First-principles data

Formula	Space group	Method	Result
C13H13F3N2O2	P-1	r2SCAN+rVV10	hole effective mass at 16° from the normal to the bc plane 13 m₀; hole effective mass at 15° from the b axis 29 m₀
PbTcO4Br	C2/m, No. 12	r2SCAN+rVV10	c-axis hole mass m_h,c 0.67 m₀
Sr2GeS4	Ama2, No. 40	r2SCAN+rVV10	effective mass of holes in the a direction 1.4 m₀; hole effective mass along [010] 2.0 m₀; c-axis hole mass m_h,c 2.9 m₀
HgMn3O7	R-3, No. 148	r2SCAN+U	m_h (∥ ab) 8.4 m₀; c-axis hole mass m_h,c 17 m₀
Na2MnZr2Se6	C2/m	r2SCAN+rVV10	hole effective mass along [010] 1.5 m₀; effective mass of holes at 4° to the a-axis 3.4 m₀; m_h at 4° to the (001) plane normal 15 m₀
Ca(NH3)2Br2	C2/m, No. 12	r2SCAN+rVV10	hole mass 30° off [101] 1.4 m₀; hole effective mass along [010] 2.9 m₀; hole mass 11° off [10−1] 3.8 m₀
KNp2Br6	C2/m, No. 12	r2SCAN+rVV10	hole effective mass along [010] 3.0 m₀; hole mass 2° off [10−1] 3.9 m₀; hole mass 3° off [101] 15 m₀
Cu2FeGeS4	I-42m	r2SCAN	m_h (∥ ab) 2.5 m₀; c-axis hole mass m_h,c 2.9 m₀